{"formula": "B substituting for Si at the (114)[1-10] symmetric tilt grain boundary in C11b WSi2", "case": "one solute atom per 0.82 nm²", "xc": "RPBE", "remark": "not checked against measurements", "solute binding energy at the most stable site relative to a substitutional site in bulk WSi2, negative if bound [eV]": -1.17}